Computed values

When the (311) surface plane of Cu3Ge (copper germanide) (space group Pm-3m) (4.4 Å film) is calculated with DFT-LDA, the theoretical band gap is 0.00 eV.
When Pt substituting for Cu in MgNi2Cu3 (space group C2/m) (1 in 18) is calculated with GGA-PBEsol, the lattice constant a is 8.851 Å, the lattice constant b is 5.114 Å, the lattice constant c is 6.954 Å, the mean distance from the doped site to its 12 nearest neighbours is 2.598 Å and the change in volume per atom is 0.962 %.
When Li4CaSb2 (space group R-3m) is calculated with PET-MAD-S 1.6 (machine-learned potential), the elastic constant C44 is 19.58 GPa, the Poisson's ratio (Hill average) is 0.172, the longitudinal speed of sound in a polycrystal is 4.426 km/s, the transverse speed of sound in a polycrystal is 2.787 km/s and the elastic Debye temperature is 326.6 K.
When the (010) surface plane of Fe2Pt3Al (space group Cmmm) (5.8 Å film) is calculated with rVV10+SOC, the work function is 5.09 eV.
When the (110) surface plane of TiNb2CN2 (space group I4/mmm) (8.7 Å film) is calculated with HISS (remark: doubtful: it includes the strain energy of another functional's geometry), the surface energy is 1.69 J/m².
We ran r2SCAN meta-GGA on corundum-type V2O3 (space group R-3c) and found that its density of states within about 0.4 eV of the Fermi level is 0.478 states/eV per atom, its spin polarisation near the Fermi level is 99.09 % and its largest spin moment on one atom is 1.659 μB. Experimentally, it has an ordered moment of 1.2 μB (for V).
When neutral interstitial Zn (Zn(i)) in Zn3GeSb4 (space group I-42m) (32-atom cell, from the pure elements) is calculated with HSE06 hybrid DFT (remark: doubtful: it includes the strain energy of another functional's geometry), the formation energy is -0.52 eV.
When P at the O position (P(O)) in MoO2 (molybdenum dioxide) (space group Fm-3m) (1 in 32) is calculated with HSEsol (remark: doubtful: the result may have an error that comes from the set-up or the analysis), the largest spin moment on one atom is 1.393 μB.